DFT results

[r2SCAN] RbCdSbBr3Cl3 (P1): theoretical band gap = 3.44 eV
[BEEF-vdW] Cr2NiAu3Pd2 (Fmmm): electronic DOS in a window of about ±0.4 eV centered on the Fermi energy = 0.938 states/eV per atom, spin polarization near the Fermi level = 73.66 %, largest local spin magnetic moment μ_spin = 3.587 μB, energy relative to the composition-weighted average of CrAu2Pd and CrNi2Pd in their P4/mmm forms = 46.99 meV per atom
[r2SCAN] InSnCu4 (F-43m) (remark: doubtful): electronic DOS in a window of about ±0.2 eV centered on the Fermi energy = 0.230 states/eV per atom
[PBEsol] YSc2Al3N6 (P-3m1): lowest Γ-point phonon frequency excluding acoustic modes (imaginary reported as negative) = 107.5 cm^-1
[PBEsol] MgCdSn2As4 (I-4): lowest Γ-point phonon frequency excluding acoustic modes (imaginary reported as negative) = 47.07 cm^-1
[r2SCAN] Cu3VSe3Te (R3m) (remark: without LO-TO splitting): maximum zone-center phonon frequency (no LO-TO splitting) = 346 cm^-1
[HSE06] TaRuNiCu (Pmmm), biaxial ε_∥ = -2.4%, (001) plane: mean atomic volume = 12.8 A^3/atom
[PBEsol] ZrInGa2 (I-4m2), on the lattice of ZrInAl2: electronic DOS in a window of about ±0.2 eV centered on the Fermi energy = 0.310 states/eV per atom, average Fermi velocity = 6.872 10⁵ m/s, polarization-averaged intraband plasma energy = 4.812 eV, ab-plane unscreened plasma frequency = 4.939 eV, free-carrier plasma energy in the c direction = 4.547 eV, direction-averaged resistivity scaling figure of merit (ρ_0λ) = 16.23 10⁻¹⁶ Ω m²
[PBEsol] MgLaPd2Ge2 (P-3m1): electronic DOS in a window of about ±0.2 eV centered on the Fermi energy = 0.553 states/eV per atom, Hill-averaged shear modulus G_H = 43.60 GPa, polycrystalline Young's modulus (Hill) = 114.5 GPa, elastic tensor component C11 = 188.9 GPa, elastic tensor component C12 = 84.13 GPa, elastic tensor component C13 = 62.24 GPa
[PET-OMat-S (machine-learned potential)] Ga5PAs3Sb (R3m): mean atomic volume = 24.4 A^3/atom
[r2SCAN] B2Al4N3As3 (P3m1) (remark: without LO-TO splitting): maximum zone-center phonon frequency (no LO-TO splitting) = 1054 cm^-1
[PBEsol] Rh3CuIn4 (P4/mmm): bulk modulus B_0 = 152 GPa
[HSE06] Mg3CdO4 (P4/mmm), cell parameters taken from Mg3ZnO4: theoretical band gap = 3.32 eV
[HSEsol+SOC] AgSb3 (P4/mmm): mean atomic volume = 24.2 A^3/atom
[BEEF-vdW] Ga3Al2BAs6 (P3m1) (remark: doubtful: the smearing may have much effect on the result; without LO-TO splitting): maximum zone-center phonon frequency (no LO-TO splitting) = 598 cm^-1
[r2SCAN] K4H4TeSSe2 (Cm): lowest Γ-point phonon frequency excluding acoustic modes (imaginary reported as negative) = 36.35 cm^-1, ε_∞ (isotropic average) = 2.996, polarization-averaged long-wavelength refractive index = 1.731
[r2SCAN] ScMnAsO (P4/nmm), +1% biaxial strain in (001), no Poisson relaxation: electronic DOS in a window of about ±0.2 eV centered on the Fermi energy = 0.423 states/eV per atom, spin polarization near the Fermi level = 7.16 %, largest local spin magnetic moment μ_spin = 3.737 μB, strain energy E_s = 1.629 meV per atom, average in-plane stress (tensile positive) = 1.807 GPa
[PBEsol] Zn6HfO8 (Fm-3m): bulk modulus B_0 = 151 GPa
[mBEEF] ScAl2CNO (R-3m) (remark: doubtful: it includes the strain energy of another functional's geometry): ΔH_f = -1.83 eV atom⁻¹
[r2SCAN] RbHS (P21/m), -0.75% biaxial strain in the (010) plane: cell parameter a = 4.553 Å, length of lattice vector b = 5.176 Å, lattice parameter c = 6.847 Å, ρ = 2.490 g/cm^3, ⟨d_NN⟩ = 1.919 Å, shortest bond length from S to its first coordination sphere = 1.344 Å
[PBEsol] V4SiTe8 (F-43m): magnetic moment = 0.31 Bohr magnetons per atom
[HSE12s+SOC] Zr2Se (P4/nmm): theoretical band gap = 0.00 eV
[MS-B86bl] Cu2In (Cmcm): mean atomic volume = 14.9 A^3/atom
[rVV10] As2OS2 (P1): bulk modulus B_0 = 20 GPa
[rev-vdW-DF2] Cu2Al2Se3S (C2) (remark: doubtful: it includes the strain energy of another functional's geometry): energy relative to the composition-weighted average of CuAlSe2 and CuAlS2 in their I-42d forms = 4.336 meV per atom
[HSE06] InAl3BiAs3 (Pm): shear sound speed (polycrystalline) = 2.630 km/s, Debye temperature Θ_D from the average sound velocity = 292.9 K
[HSE12s] CuAl5 (P-3m1): electronic DOS in a window of about ±0.2 eV centered on the Fermi energy = 0.348 states/eV per atom
[PBEsol] cobalt digermanide (Cmce), biaxial ε_∥ = +3%, (100) plane (remark: without LO-TO splitting): maximum zone-center phonon frequency (no LO-TO splitting) = 283 cm^-1
[PBEsol] Ag2InSnSb2 (R3m): lowest Γ-point phonon frequency excluding acoustic modes (imaginary reported as negative) = 35.07 cm^-1
[r2SCAN] Al2SSe2 (Cc): static dielectric constant κ = 8.1
[optB88-vdW] TiMoSi (P4/nmm): mean atomic volume = 15.7 A^3/atom
[r2SCAN] Cs2Rb2BeAsP (R3m), biaxial ε_∥ = +1.5%, (0001) plane (remark: doubtful): ε_∞ (isotropic average) = 4.334, polarization-averaged long-wavelength refractive index = 2.082